{"compound": "trigonal PtS2 (platinum(IV) sulfide)", "space_group": "P-3m1", "system": "two-dimensional (2D) nanosheet, 3 ML", "method": "rSCAN", "electron affinity χ [eV]": 5.03}